Calculated properties

* ZrGaF$_{5}$ (space group P2$_{1}$/c): DFT (r2SCAN) hole mass (at 5° from a) 7.8 m_e, hole mass (along b) 11 m_e, hole mass (at 5° from the normal to the ab plane) 20 m_e